DFT results

Crystal & Symmetry & System & Functional & Remark & Result & observed \\
\hline
1T-TiSe2 & P-3m1 & sheet, 1 layer & optB88-vdW & - & cleavage energy 0.41 J m⁻² & - \\
LiBaGaP₂(100) slab & I-4m2, no. 119 & 6.0 Å thin film & MACE-MPA-0 (machine-learned potential) & - & surface energy γ 0.83 J m⁻² & - \\
InBNP(11-20) slab & R3m, no. 160 & 6.8 Å thin film & GGA-PBEsol & - & computed lowest direct bandgap 0.600 eV & - \\
NbWCN(010) slab & Cm, no. 8 & 8.7 Å thin film & DFT-LDA & - & surface energy γ 3.78 J m⁻² & - \\
rutile GeO₂(001) slab & - & 4.3 Å thin film & GGA-PBEsol & - & surface energy γ 2.39 J m⁻² & - \\
La₂CoNi₇Zn₂ & P-6m2, no. 187 & - & SCAN & doubtful: it includes the strain energy of another functional's geometry & mixing energy relative to LaNi₄Zn and LaCo₄Zn in the P-6m2 structure 11.27 meV/atom & - \\
ReSTe & R3m, no. 160 & nanosheet, 2L & r2SCAN+rVV10+SOC & - & cleavage energy 0.45 J m⁻² & - \\
ScTaRu₂Si₂ & Pmn2₁, no. 31 & - & r²SCAN & - & density of states within about 0.4 eV of the Fermi energy 0.430 states/eV per atom & - \\
ZnScGaO₄ & Imma, no. 74 & - & MACE-MPA-0+D3(BJ) (machine-learned potential) & - & formation energy per atom -2.52 eV per atom & - \\
Y₂Re₄SiGeC₂ & Amm2, no. 38 & - & PET-OMat-S (machine-learned potential) & - & Voigt–Reuss–Hill shear modulus 71.43 GPa; VRH-averaged elastic modulus E 191.3 GPa; maximum zone-centre phonon frequency ω_max of the modelled cell 865.3 cm⁻¹; Poisson's ratio (Hill) 0.339; polycrystalline longitudinal sound velocity 5.194 km/s; polycrystalline transverse sound velocity 2.564 km/s & - \\
Li₂ScInO₄(100) slab & I-4m2, no. 119 & 10.6 Å thin film & GGA-PBE & - & electron affinity (EA) 2.63 eV & - \\
In₃GaAl₂N₆ & P3m1, no. 156 & neutral N-site vacancy (site 2 of 6), vs. pure elements, 36 atoms/cell & GGA-PBEsol & - & energy of formation 3.60 eV & - \\
Nb₃TiO₈(010) slab & Cmmm, no. 65 & 6.9 Å thin film & GGA-PBE & - & average nearest-neighbor distance ⟨d_NN⟩ 1.942 angstrom; vertical distance between the film's topmost and bottommost nuclei 6.409 angstrom; shortest nearest-neighbor distance 1.884 angstrom & - \\
Li4AgCl5 & I4/mmm & (100) surface, 5.6 Å film & GGA-PBEsol & - & surface energy γ 0.48 J m⁻² & - \\
ordered Mg₀.₅Zn₀.₅O & R3m, no. 160 & substitutional Li on the Mg site, biaxially strained by +0.8% in the (0001) plane ({111} in cubic notation), 14.3% replaced by lithium & GGA-PBE & doubtful: the moment doesn't fit the electron count, so bands are partly filled on this k-mesh & net spin magnetisation per cell 0.553 μB; maximum local spin moment 0.070 μB & - \\
In(0001) slab & P6₃/mmc, no. 194 & 8.3 Å thin film & revPBE & doubtful: it includes the strain energy of another functional's geometry & surface energy γ 0.24 J m⁻² & In (I4/mmm): mean surface energy = 0.63 J/m² (generally measured just below the melting point) \\
Sc₃InAlN₅(010) slab & Imm2, no. 44 & 6.8 Å thin film & GGA-PBE & - & average nearest-neighbor distance ⟨d_NN⟩ 2.182 angstrom; vertical distance between the film's topmost and bottommost nuclei 4.585 angstrom; shortest nearest-neighbor distance 2.050 angstrom & - \\
TaGe₂ & - & thin film exposing the (0001) face, about 9 Å thick, with silicon in place of the outermost germanium & WC & - & WF 4.58 eV & - \\
NaBiTi2O6 & R3 & neutral Na-on-Ti antisite (6-fold site), 30-atom cell, from the pure elements & GGA-PBE & - & energy of formation 8.70 eV & - \\
Ga₃Al₃As₅Sb & P3m1, no. 156 & neutral As-site vacancy (site 1 of 5), vs. pure elements, 36 atoms/cell & GGA-PBE & - & energy of formation 2.82 eV & - \\
1T-SnS₂ & - & nanosheet, 3L & PBEsol+D3 & - & ionisation energy 6.55 eV & SnS2 (P-3m1): ionisation energy = 6.44 eV (single crystal, 300 K, slight surface contamination, possible band bending, XPS) \\
Na3AsS2Se2 & P21 & - & vdW-DF2 & - & electron effective mass 0.59 m_0 & - \\
Y₂Ni₂Ge(100) slab & Immm, no. 71 & 8.2 Å thin film & r²SCAN & - & average nearest-neighbor distance ⟨d_NN⟩ 2.559 angstrom; vertical distance between the film's topmost and bottommost nuclei 6.238 angstrom; shortest nearest-neighbor distance 2.334 angstrom & - \\
SrMgCuSb₂(11-20) slab & P3m1, no. 156 & 8.9 Å thin film & PBE+D3 & - & WF 3.42 eV & - \\